| formula | space group | case | theory | remark | result |
|---|---|---|---|---|---|
| zirconium mononitride (ZrN) | No. 225 | constant hydrostatic P = −2 GPa, tension ∥ [111], other σij relaxed, σ and ε referenced to the state under P alone | r2SCAN meta-GGA | past the first instability in r2SCAN | strain enthalpy (at 20% tensile strain) 448.0 meV/atom; strain enthalpy (at 22.5% tensile strain) 558.9 meV/atom; strain enthalpy (at 25% tensile strain) 679.4 meV/atom; strain enthalpy (at 27.5% tensile strain) 808.7 meV/atom; strain enthalpy (at 30% tensile strain) 945.6 meV/atom; strain enthalpy (at 32.5% tensile strain) 1089.3 meV/atom |
| PtAl2 | Fm-3m | fluorite-type structure, under a constant hydrostatic pressure of 4 GPa, in shear on (001) along [110], other stresses relaxed, stress and strain counted from the hydrostatic state | r2SCAN meta-GGA | past the first instability in r2SCAN | strain enthalpy (at 31.5% shear strain) 199.5 meV/atom; strain enthalpy (at 35% shear strain) 243.1 meV/atom |
| scandium trialuminide (Al3Sc) | No. 221 | L1_2 structure, at 2 GPa hydrostatic tension, uniaxial tension along [100], other stresses relaxed, stress and strain measured from the hydrostatically stretched state | r2SCAN meta-GGA | past the first instability in r2SCAN | strain enthalpy (at 27.5% tensile strain) 362.1 meV/atom; strain enthalpy (at 30% tensile strain) 406.6 meV/atom; strain enthalpy (at 32.5% tensile strain) 450.6 meV/atom; strain enthalpy (at 35% tensile strain) 493.5 meV/atom |
| cobalt monoaluminide (CoAl) | No. 221 | relaxed [111] tensile loading at a fixed hydrostatic pressure of 4 GPa, with the pressurized crystal as the stress and strain reference | r2SCAN meta-GGA | run without spin, though a magnetic state lies lower at the highest stress | strain enthalpy (at 15% tensile strain) 201.9 meV/atom; strain enthalpy (at 17.5% tensile strain) 255.9 meV/atom; strain enthalpy (at 20% tensile strain) 311.5 meV/atom; strain enthalpy (at 22.5% tensile strain) 368.0 meV/atom; strain enthalpy (at 25% tensile strain) 424.6 meV/atom; strain enthalpy (at 27.5% tensile strain) 480.9 meV/atom |
| BAs | F-43m | under a constant hydrostatic pressure of 8 GPa, in shear on (111) along [11-2], other stresses relaxed, stress and strain counted from the hydrostatic state | r2SCAN meta-GGA | - | strain enthalpy (at 1.4% shear strain) 1.0 meV/atom; strain enthalpy (at 3.5% shear strain) 6.3 meV/atom; strain enthalpy (at 7% shear strain) 24.5 meV/atom; strain enthalpy (at 10.5% shear strain) 53.4 meV/atom; strain enthalpy (at 14% shear strain) 91.2 meV/atom; strain enthalpy (at 17.5% shear strain) 135.6 meV/atom |